First-principles data

| formula | space group | case | method | computed lowest direct bandgap [eV] |
|---|---|---|---|---|
| AlSiCN | P3m1, trigonal | -1.2% biaxial strain in the (0001) plane | GGA-PBEsol | 4.172 |
| BaGeP2 | I-42d, tetragonal | - | SCAN0 | 2.203 |